Calculated properties

Ca2PbMgBr8 in P2/m / r2SCAN+rVV10 / electron DOS effective mass 2.1 m_e / effective density of states in the conduction band at room temperature 7.8e+19 cm⁻³ / gap to the next-higher conduction band 0.34 eV / hole effective mass mh* 0.88 m_e / mdh* 1.1 m_e / 300 K effective density of valence-band states NV 2.7e+19 cm⁻³
NaLiMnTe2 in P3m1 / r2SCAN+rVV10 / electron DOS effective mass 3.4 m_e / effective density of states in the conduction band at room temperature 1.6e+20 cm⁻³ / energy separation to the next conduction band of the same spin 0.08 eV / hole effective mass mh* 0.86 m_e / mdh* 1.3 m_e / 300 K effective density of valence-band states NV 3.9e+19 cm⁻³
NbMn2P12 in C2/c / r2SCAN meta-GGA / electron DOS effective mass 2.4 m_e / effective density of states in the conduction band at room temperature 9.2e+19 cm⁻³ / energy separation to the next conduction band of the same spin 0.17 eV / hole effective mass mh* 3.8 m_e / mdh* 5.2 m_e / 300 K effective density of valence-band states NV 2.9e+20 cm⁻³
C30H40CoN6 in P-1 / r2SCAN+rVV10 / electron DOS effective mass 9.7 m_e / effective density of states in the conduction band at room temperature 7.6e+20 cm⁻³ / energy separation to the next conduction band of the same spin 0.87 eV / energy distance to the bottom of the conduction band of opposite spin 0.88 eV / mdh* 9.8 m_e / 300 K effective density of valence-band states NV 7.7e+20 cm⁻³
SrCaCdBi2 in Cmc21 / r2SCAN+rVV10 / electron DOS effective mass 0.067 m_e / effective density of states in the conduction band at room temperature 4.3e+17 cm⁻³ / gap to the next-higher conduction band 0.48 eV / hole effective mass mh* 0.17 m_e / mdh* 0.33 m_e / 300 K effective density of valence-band states NV 4.7e+18 cm⁻³
LaInS2 in P63/mmc / r2SCAN+rVV10 / electron DOS effective mass 1.2 m_e / effective density of states in the conduction band at room temperature 3.1e+19 cm⁻³ / gap to the next-higher conduction band 0.23 eV / hole effective mass mh* 0.42 m_e / mdh* 0.43 m_e / 300 K effective density of valence-band states NV 7.2e+18 cm⁻³
Rb6TeO6 in R-3 / r2SCAN meta-GGA / electron DOS effective mass 0.45 m_e / effective density of states in the conduction band at room temperature 7.6e+18 cm⁻³ / gap to the next-higher conduction band 2.09 eV / hole effective mass mh* 9.8 m_e / mdh* 17 m_e / 300 K effective density of valence-band states NV 1.8e+21 cm⁻³
BaCu(CO3)F2 in Pbcm / r2SCAN meta-GGA / electron DOS effective mass 9.5 m_e / effective density of states in the conduction band at room temperature 7.4e+20 cm⁻³ / energy separation to the next conduction band of the same spin 0.00 eV / energy distance to the bottom of the conduction band of opposite spin 3.63 eV / hole effective mass mh* 2.7 m_e / mdh* 4.4 m_e